| Formula | System | Functional | Remark | Infrared intensity per cell for polarization perpendicular to the surface [km/mol] |
|---|---|---|---|---|
| α-cristobalite SiO2(101) with 4.9 single silanols per nm² | band of the bend of OH bonded to Hf and Si (one mode per cell) at the reacting site after the step O-HfCl(OH)2* + H2O → O-Hf(OH)3* + HCl (earlier: HfCl4 binds at O-H and loses Cl as HCl, then H2O replaces the grafted group's Cl with OH, releasing HCl (twice)), 1.6 nm² cell | rev-vdW-DF2 | not checked against measurements; the product may have lower forms | 3.4 |